Simulation summary

formula; space group; functional; remark; result
Ba2In2O5; Ima2; r2SCAN+SOC; -; undoped Seebeck coefficient with scattering by density of states (900 K) -746 μV/K
CdHgTe2; Cm; r2SCAN+SOC; The undoped crystal's own electrons and holes change the coefficient by 10 μV/K or more up to 10¹⁸ per cm³ at 300 K, up to 10¹⁹ at 600 K and up to 10²⁰ at 900 K, and the second set's often at heavier doping and lower temperature too. Those values, of which some even have their sign reversed, hang on the gap, and on giving electrons and holes the same relaxation time. r2SCAN usually makes a gap too narrow. HSE06 gives these bands a gap of 0.45 eV; "undoped Seebeck coefficient with scattering by density of states (300 K) -154 μV/K; undoped Seebeck coefficient with scattering by density of states (600 K) -77 μV/K; undoped Seebeck coefficient with scattering by density of states (900 K) -58 μV/K"